formula; space group; system; theory; a-axis length [Å]; length of lattice vector c [Å]; ρ [g/cc]; mean nearest-neighbor separation [Å]; smallest first-neighbour distance of aluminum [Å]; maximum distance from Al to its first-shell neighbors [Å]
Y3AlO6; R3; at 6 GPa; DFT (PBEsol); 5.480; 13.83; 5.397; 2.003; 1.910; 1.948